Simulation summary

rVV10 gives a nanosheet of MgSn₂O₃ (Pmmn) (1 layer) (remark: doubtful) a directionally averaged hole effective mass (harmonic mean) of 5.411 m_0. HSE06 gives AlSb (P4₂/mnm) a directionally averaged hole effective mass (harmonic mean) of 0.272 m_0. When AlSb (F-43m) is measured, the hole mass is 0.4 m_e (mean value).